1. scandium aluminum nitride ScAl7N8 (Cm, no. 8), calcium incorporated on the aluminum sublattice, ordered compound, not a random alloy, Wyckoff site 2a, 4 × N at d_avg = 1.91 Å: r²SCAN Bader charge on Ca for defect charge state q = -1 1.42 e
2. CaF2 (111), top Ca atom (originally bonded to 7 F) carrying 1 CO, surface unit cell of 1.52 nm²: r2SCAN+rVV10 QTAIM charge of the Ca atom 1.69 e, total ligand charge from Bader analysis 0.01 e, displacement of the Ca atom toward the vacuum 0.04 angstrom, minimum bond length of the Ca atom to the surface 2.35 angstrom, residual coordination number of the Ca atom to the surface 7